Simulation summary

Hf$_{4}$AgPd$_{3}$Cu$_{4}$ intermetallic (I4mm, No. 107)
functional: MACE-MPA-0 (machine-learned potential)
E$_{f}$: -0.4 eV atom⁻¹

magnesium indium bromide (MgInBr$_{3}$) (Pnma, No. 62), (001) facet, 22.7 Å thick layer
functional: DFT (LDA)
remark: doubtful: it includes the strain energy of another functional's geometry
γ$_{surf}$: 0.2 J/m2

Ta$_{2}$CN (P3m1, No. 156), (11-20) facet, 6.5 Å thick layer
functional: DFT-PBEsol
workfunction: 4.0 eV

magnesium molybdenum nitride (Mg$_{3}$MoN$_{4}$) (Pmn2$_{1}$, No. 31), arsenic-for-nitrogen substitution (As$_{N}$) (site 3 of 3), 1 of 16 replaced
functional: DFT-HSE06
calculated maximum gap around the Fermi energy: 3.007 eV
calculated E$_{gap}$ (HOMO-LUMO): 3.007 eV

silver cadmium indium sulfide (AgCd$_{2}$InS$_{4}$) (Cm, No. 8)
functional: DFT-r2SCAN
a-axis length: 15.14 angstrom
b lattice parameter: 4.131 angstrom
lattice parameter c: 7.197 angstrom

TiTaPt$_{2}$Cu$_{4}$ intermetallic (Pmm2, No. 25)
functional: DFT-PBEsol
average DOS within approximately ±0.4 eV of the Fermi level: 0.643 states/eV per atom

Pt$_{2}$ZnGa$_{2}$ intermetallic (P-3m1, No. 164), copper-for-zinc substitution (Cu$_{Zn}$), 1 of 6 replaced
functional: PET-OMAD-S (machine-learned potential)
substitution energy: 0.6 eV

Li2NiO2 (P-3m1), (0001) surface, 4.9 Å film
functional: DFT-PBEsol
E$_{vac}$ − E$_{VBM}$: 2.4 eV

titanium chromium nitride (Ti$_{5}$CrN$_{6}$) (C2/m, No. 12)
functional: PET-OMat-S (machine-learned potential)
remark: not the ground state; without LO-TO splitting
highest Γ-point phonon frequency: 596 cm-1

Ca$_{3}$Pd$_{2}$Au intermetallic (P4/mmm, No. 123), (110) facet, 4.9 Å thick layer
functional: DFT-HSE06
workfunction: 2.6 eV

ScAsSe (Pnma, No. 62), (001) facet, 4.5 Å thick layer
functional: DFT-PBEsol
γ$_{surf}$: 0.6 J/m2

PtNi$_{3}$ intermetallic (R-3m, No. 166), (11-20) facet, 5.2 Å thick layer
functional: DFT-PBEsol
workfunction: 4.9 eV

Ag$_{5}$In$_{3}$ intermetallic (P3m1, No. 156), platinum-for-silver substitution (Pt$_{Ag}$) (site 3 of 5), 1 of 20 replaced
functional: r2SCAN+rVV10
remark: doubtful: it includes the strain energy of another functional's geometry
substitution energy: 0.1 eV

C38-type AlMnGe, gold-for-germanium substitution (Au$_{Ge}$), 1 of 8 replaced
functional: DFT-PBEsol
substitution energy: 0.1 eV

nickel gold oxide (Ni$_{3}$AuO) (Pm-3m, No. 221), gallium-for-gold substitution (Ga$_{Au}$), 1 of 7 replaced
functional: SG4
substitution energy: -1.0 eV

ordered MnCoSi$_{0.5}$Ge$_{0.5}$ (P-6m2, No. 187)
functional: DFT-PBEsol
average DOS within approximately ±0.2 eV of the Fermi level: 0.788 states/eV per atom
spin polarisation near the Fermi level: -16.57 %
maximum site-projected spin moment: 2.272 μB